First-principles data

[r²SCAN+rVV10 shifted to the HSE06 gap] K4ZrS4 in P-1: refractive index (589 nm, 40° from c) = 1.94, refractive index at 589 nm in a direction 21° from the b axis = 1.96, refractive index at 589 nm in a direction 23° from the a axis = 1.98